Simulation summary

Q: What does r2SCAN+rVV10 give for rhombohedral Cs<sub>3</sub>Na<sub>3</sub>PbBr<sub>8</sub> (R-3m)?
A: The m* of holes parallel to the (001) plane is 2.1 m_0 and the effective mass of holes in the c direction is 15 m_0.

Task: estimate the r2SCAN result for tetragonal SrCu<sub>4</sub>As<sub>3</sub> (P4/mmm).
Answer: abs. cross section per particle volume (small sphere in water, 400–700 nm) 14 μm²/μm³ and abs. cross section per particle volume (small sphere in water, 700–1350 nm) 9.6 μm²/μm³

Task: estimate the r2SCAN shifted to the HSE06 gap result for ScBe3As3 (R-3).
Answer: refractive index in the long-wavelength limit 3.57, optical dielectric constant 12.8, index of refraction n for 589 nm light 4.52, long-wavelength birefringence 0.394, birefringence at 589 nm 0.499 and photon energy hν at the 1 per micron onset of direct absorption 1.22 eV

Task: estimate the r2SCAN+rVV10 result for hexagonal Ba<sub>2</sub>AgAuSb<sub>2</sub> (P-6m2).
Answer: reflectivity for light of wavelength 450 nm 42 %, reflectivity for light of wavelength 550 nm 52 %, reflectivity for light of wavelength 633 nm 50 % and reflectivity for light of wavelength 650 nm 49 %

Task: estimate the r2SCAN result for orthorhombic Mg<sub>6</sub>In<sub>5</sub>Al (Immm).
Answer: indium 5s occupation number per atom 1.4, indium 5s band centre (filled states only, Fermi level at zero) -5.49 eV, indium 5p occupation number per atom 2.8, indium 5p band centre (filled states only, Fermi level at zero) -3.05 eV, aluminum 3p occupation number per atom 2.7 and aluminum 3p band centre (filled states only, Fermi level at zero) -3.00 eV

Q: What does r2SCAN give for tetragonal CoNiSb (P4/nmm)?
A: The ΔE<sub>f</sub> is 0.05 eV per atom.

Task: estimate the r2SCAN result for hexagonal LaNi<sub>4</sub>Ag (P-6m2).
Answer: calculated E<sub>g</sub> 0.00 eV

Q: What does r2SCAN give for monoclinic Y<sub>2</sub>Zr<sub>3</sub>Ir<sub>2</sub> (C2/m)?
A: The Bader partial charge averaged over Y sites is 1.43 e, the Bader partial charge averaged over Zr sites is 0.82 e and the Bader partial charge averaged over Ir sites is -2.66 e.

Q: What does r2SCAN+rVV10 give for orthorhombic PbSnS<sub>3</sub> (Pnma)?
A: The elastic stiffness C11 is 41.0 GPa, the elastic stiffness C12 is 24.1 GPa, the elastic stiffness C13 is 24.1 GPa, the elastic stiffness C22 is 102 GPa, the elastic stiffness C23 is 25.0 GPa and the elastic stiffness C33 is 60.3 GPa.

Q: What does r2SCAN give for Sm3Os (Pnma)?
A: The elastic stiffness C44 is 18.3 GPa, the elastic stiffness C55 is 34.9 GPa and the elastic stiffness C66 is 30.3 GPa.

Q: What does r2SCAN give for rhombohedral K<sub>4</sub>Au<sub>7</sub>Ge<sub>2</sub> (R-3m)?
A: The density of states at the Fermi level is 0.23 per eV per atom.

Task: estimate the r2SCAN+U result for CoSi(BO3)2 (R-3).
Answer: distance between the nearest boron and oxygen atoms 1.38 angstrom, distance between the nearest silicon and oxygen atoms 1.79 angstrom and distance between the nearest cobalt and oxygen atoms 2.14 angstrom